Calculated properties

rhombohedral Cd3ZnS2Se2 [R-3m] was studied in MACE-MPA-0 (machine-learned potential), where its ΔE_f equals -0.48 eV/atom.
Within MACE-MPA-0 (machine-learned potential), tetragonal YCu2GeP [I4mm] is found to have a ΔE_f of -0.60 eV/atom.
Within PBEsol, hexagonal LaFe2Si [P6_3/mmc] is found to have a ΔE_f of -0.37 eV/atom.
UZnGa [P63/mmc] was studied in r2SCAN (remark: doubtful), where its ΔE_f equals -0.23 eV/atom.